Simulation summary

Compound  Space group  Case  Functional  Remark  Result
Nb2Mo8CuPtAl4  Cm  -  HSE12+SOC  -  computed E_gap 0.00 eV
La5Pb3S  P6_3/mcm, hexagonal  neutral interstitial H, 36-atom host supercell, chemical potentials taken from the elemental phases  r²SCAN+rVV10+SOC  doubtful: it includes the strain energy of another functional's geometry  formation enthalpy -0.47 eV
Pt5GaAs  P4/mmm, tetragonal  neutral interstitial H, 28 atoms per supercell  GGA-PBEsol  -  N(E) within ~0.4 eV of E_F 0.305 states/eV per atom
Ba2In  Pnma, orthorhombic  (010) surface, 5.8 Å thick  GGA-PBEsol  -  surface energy γ 0.37 J m-2
LaCu2F6  C2/m  (110) surface, 7.4 Å film  r²SCAN  -  ionization potential (IP) 5.06 eV
CuAgZnSiSe2Te2  C2, monoclinic  -  LDA  doubtful: it includes the strain energy of another functional's geometry  ΔH_f -0.18 eV/atom
Ag2RuBr6  -  neutral Ru vacancy in a sheet, 36-atom cell  GGA-PBEsol  -  workfunction 6.11 eV
Pb6Cd2SeTe7  Pm  -  HSE  -  computed widest DOS gap near the Fermi level E_F 0.908 eV; computed E_LUMO − E_HOMO 0.908 eV
Au7Cu2  P-31m  Pd substituting for Au (next to 6 Au and 6 Cu), 1 in 21  r²SCAN  doubtful  N(E) within ~0.4 eV of E_F 0.240 states/eV per atom
RuB (ruthenium monoboride)  P-6m2, hexagonal  Ir atom occupying a Ru lattice site, 1 in every 18 substituted  r²SCAN  -  N(E) within ~0.4 eV of E_F 0.281 states/eV per atom
Hf2Pd3In  P-3m1, trigonal  -  r²SCAN  -  N(E) within ~0.4 eV of E_F 0.570 states/eV per atom
Ga3AlIn2Sb3As3  P1  -  SevenNet-l3i5 (machine-learned potential)  -  aggregate compressional wave velocity V_P 3.852 km/s; polycrystalline transverse sound velocity 2.023 km/s; Debye temperature from elastic wave velocities 220.0 K
Ca2Pd2Bi  C2/c, monoclinic  (010) surface, 8.5 Å thick  HSE  -  N(E) within ~0.2 eV of E_F 0.260 states/eV per atom
CsKAgSb  Ama2  -  MS-B86bl  doubtful  harmonic mean of the directional hole effective masses 2.025 mₑ
Sr5Tl3  Fmmm, orthorhombic  neutral interstitial H, 32-site supercell, μ_Sr at the Sr-rich limit  r²SCAN  -  formation enthalpy -0.80 eV
Al6N5As  R3, rhombohedral  Ge atom occupying an As lattice site, 1 in every 4 substituted  HSE  -  computed widest DOS gap near the Fermi level E_F 1.696 eV; computed E_LUMO − E_HOMO 1.060 eV; net magnetic moment of the simulation cell (spin only) 1 μB; highest spin moment of any atom 0.226 μB
Ti5Se4  I4/m  Cr substituting for Ti (7-fold site), 1 in 15  r²SCAN  -  lattice parameter a 9.645 angstrom; length of lattice vector c 3.477 angstrom; average distance from the impurity site to the 7 nearest atoms 2.600 angstrom; relative variation of the volume per atom -1.280 %
ZnHgS2  Pmc2_1, orthorhombic  -  GGA-PBEsol  -  computed E_gap 0.55 eV
InGaAl4As6  Cm  neutral As vacancy (site 2 of 6), 36-atom cell, from the pure elements  r²SCAN+D3(BJ)-ATM  -  formation enthalpy 3.86 eV
Eu2Cu3AuGe4  C222, orthorhombic  -  GGA-PBEsol  -  mean atomic volume 17.8 Å^3/atom
AgTeSe4  P2/c  (110) surface, 11.9 Å film  PET-OMAD-S (machine-learned potential)  -  surface energy γ 0.10 J m-2
Pd8SnAs2  P-1, triclinic  -  GGA-PBEsol  -  N(E) within ~0.4 eV of E_F 0.407 states/eV per atom; Hill shear modulus 43.80 GPa; Hill-averaged Young's modulus 121.2 GPa; ν_H 0.383; aggregate compressional wave velocity V_P 4.597 km/s; polycrystalline transverse sound velocity 2.001 km/s
Sb2SeTe2  -  neutral antisite Te on the Se sublattice in a sheet, 20-atom host supercell, chemical potentials taken from the elemental phases  HSE  doubtful: it includes the strain energy of another functional's geometry  formation enthalpy 0.08 eV
ZrTa2WC4  R3m  (11-20) surface, 7.9 Å film  r²SCAN  -  workfunction 3.75 eV
RhZn2Al6  P-62m  (10-10) surface, 18.4 Å film  MACE-MPA-0 (machine-learned potential)  -  surface energy γ 0.91 J m-2
TiPo  P63/mmc  Hf substituting for Ti, 12.5% Hf  r²SCAN  -  N(E) within ~0.4 eV of E_F 0.881 states/eV per atom
SrMgLaIn  F-43m, cubic  (110) surface, 5.6 Å thick  PET-OMAD-S (machine-learned potential)  -  surface energy γ 0.50 J m-2
Zr5Fe2Pd  I4/mcm  Mo substituting for Fe, 1 in 8  HISS  doubtful: the cell isn't fully relaxed  N(E) within ~0.4 eV of E_F 0.537 states/eV per atom
LaVN2  P3_121, trigonal  (10-10) surface, 6.4 Å thick  r²SCAN  -  N(E) within ~0.2 eV of E_F 0.458 states/eV per atom; near-E_F spin polarization -14.43 %; highest spin moment of any atom 1.126 μB
ScCo2  P6_3/mmc, hexagonal  (10-10) surface, 4.1 Å thick  HSE03  -  near-E_F spin polarization 24.30 %; highest spin moment of any atom 1.973 μB
TiWMoAl  F-43m, cubic  (110) surface, 8.8 Å thick  LDA  -  workfunction 4.76 eV
NbWS2Se2  Cm, monoclinic  -  r²SCAN+D3(BJ)  -  lattice parameter a 25.78 angstrom; b 3.322 angstrom; length of lattice vector c 5.752 angstrom